* wurtzite GaN, gallium-on-nitrogen antisite (Ga_N), charge -1, spin 1/2, about Cs symmetry, nucleus: Ga with 3 N at 1.93 to 1.96 Å and 1 Ga at 2.26 Å, 2.26 Å from the atom with the most spin: hybrid DFT (HSE06) (remark: the isotropic part lacks core polarization) principal ⁶⁹Ga hyperfine value (smallest in size) 630 MHz, principal ⁶⁹Ga hyperfine value (middle in size) 632 MHz, principal ⁶⁹Ga hyperfine value (largest in size) 817 MHz
* monoclinic Ga2O3, gallium vacancy complexed with a titanium substitutional on gallium (V_Ga–Ti_Ga), charge 0, spin 1, on the Ga site with 4 O at a mean 1.84 Å and the Ga site with 4 O at a mean 1.84 Å, about C2h symmetry, nucleus: Ga with 4 O at 1.83 to 1.88 Å, 3.25 Å from the atom with the most spin, mean of 4 alike: hybrid DFT (HSE06) (remark: the isotropic part lacks core polarization) principal ⁶⁹Ga hyperfine value (smallest in size) -1.14 MHz, principal ⁶⁹Ga hyperfine value (middle in size) -1.70 MHz, principal ⁶⁹Ga hyperfine value (largest in size) -1.78 MHz